- hcp Cu (space group P63/mmc), -1.6% biaxial strain in the (0001) plane: SevenNet-0 (machine-learned potential) lowest q = 0 optical phonon frequency ν_opt (minus sign if imaginary) 98.08 cm^-1
- tetragonal HfTiSe4 (space group I-4m2): DFT-PBE ρ_calc 5.954 g/cm3, mean nearest-neighbour distance 2.581 angstrom, cell length a 5.223 angstrom, lattice parameter c 11.09 angstrom, ⟨d⟩ from the Se site to its 3 NNs 2.610 angstrom
- trigonal InBiSe (space group P3m1): PET-OMAD-S (machine-learned potential) formation energy from the elements -0.2 eV atom⁻¹
- tetragonal Cd4CF4 (space group I4/mmm): DFT-r2SCAN formation energy from the elements -1.4 eV atom⁻¹